OH-covered a-SiO₂ with 4.1 OH sites per nm², reaction O-SiH2Me* + H2O → O-SiHMe(OH)* + H2 (co-reactant's ligand exchange; following O-H* + SiH3Me → O-SiH2Me* + H2; the grafted Si is bonded to one O of the surface), A_cell = 1.45 nm²; transition-state theory on HSE06-D3(BJ)//r2SCAN+rVV10 with a CCSD(T) cluster correction (remark: r2SCAN+rVV10 missed its lab check on barriers; one patch of a glass that a learned potential made); base-10 logarithm of the forward reaction rate constant (s⁻¹) from the adsorbed complex at 300 °C: -1.5; base-10 logarithm of the forward reaction rate constant (s⁻¹) from the adsorbed complex at 400 °C: 0.3